First-principles data

Q: What does r2SCAN give for Co2PdGa3 in P-3m1?
A: The largest local moment is 1.10 Bohr magnetons, the magnetization is 0.31 T, the magnitude of the spin polarisation P at the Fermi energy is 2 % and the ferromagnetic stabilization energy relative to the lowest competing magnetic order is 19 meV per magnetic atom.

Task: estimate the r2SCAN result for a Pd5Se(111) slab in C2/m.
Answer: specific surface energy 0.99 J/m²

Q: What does r²SCAN+rVV10 give for Ti2SnO5 in C2/c?
A: The mass density is 4.84 g cm⁻³, the energy relative to the most stable decomposition products is 29 meV per atom and the cohesive energy is 6.32 eV atom⁻¹.

Task: estimate the r2SCAN result for Fe2Ge in Pbcm (spin polarisation off).
Answer: heat of formation 0.55 eV atom⁻¹

Q: What does r²SCAN+rVV10 give for Ti3AlP4 in P2/m?
A: The atomic volume is 16.6 A^3/atom.

Q: What does r²SCAN+U give for CaCu3O4 in Pm-3n?
A: The magnetic moment per atom is 0.00 μB per atom.

Task: estimate the r²SCAN+U result for the (2-1-13) surface of Mn2O3 in R-3 (remark: perhaps lowered by a distortion).
Answer: specific surface energy 1.08 J/m²

Task: estimate the r²SCAN+U result for Li3MnO4 in Pmn21.
Answer: incompressibility 71 GPa

Task: estimate the r2SCAN result for Ba2SiSb6 in C2/c.
Answer: mass density 5.03 g cm⁻³, energy relative to the most stable decomposition products 180 meV per atom and cohesive energy 3.11 eV atom⁻¹

Q: What does r²SCAN+rVV10 give for FeNi2Bi in Pmma?
A: The atomic volume is 16.8 A^3/atom.

Q: What does r2SCAN give for FeCr3TiTe6 in R3?
A: The magnetic moment per atom is 0.73 μB per atom.

Task: estimate the PBEsol+DMFT at 600 K result for Ba2LaRuNb4O15 in P4/mbm (double counting: following, bands: pbesol, kelvin: 600).
Answer: magnetic-ion contribution to the states at the poorer edge of the DMFT gap (0 if there is no gap or a wide band sets it) 0.00 %

Task: estimate the r2SCAN result for NaLiCuOF2 in P21/m.
Answer: heat of formation -2.14 eV atom⁻¹

Q: What does r2SCAN give for HoTi2Al in Cmmm?
A: The mass density is 5.80 g cm⁻³, the energy relative to the most stable decomposition products is 66 meV per atom and the N(E_F) is 0.93 per eV per atom.

Q: What does r²SCAN+rVV10 give for Mg2CoSe3 in P2/m?
A: The atomic volume is 20.6 A^3/atom.

Task: estimate the r²SCAN+rVV10 result for the (211) surface of Fe7Ge in Fm-3m.
Answer: specific surface energy 2.52 J/m²